At the rev-vdW-DF2 level, Cu(acac) adsorbed on Al/Cu-terminated η2-CuAl(001) (axes b < c < a) (acac: acetylacetonate) shows a shortest bond between an Cu atom of the adsorbate and an Cu atom of the surface of 2.48 Å, a d(Cu_ads–Al_surf), shortest of 2.50 Å, a d(C_ads–Al_surf), shortest of 2.15 Å, a d(O_ads–Al_surf), shortest of 1.77 Å, a length of the longest C-C bond within the adsorbed species of 1.53 Å and a max. Cu-O bond length (adsorbate) of 2.20 Å.